First-principles data

## interstitial H in amorphous In-Mg oxide (In:Mg = 5:1), mean over 6 sites with 3 In around the hydroxyl's O
HSE06 results
remark: a learned potential made the glass; not checked against measurements
minimum activation energy for a single proton jump to another O, charge state +1: 0.64 eV

## oxygen vacancy in amorphous In–Ga–O (In:Ga = 1:1), 10-site average, 1 In + 2 Ga around O
HSE06 results
remark: a learned potential made the glass; not checked against measurements
lowest single-hop barrier, charge +2, vacancy moving: 0.80 eV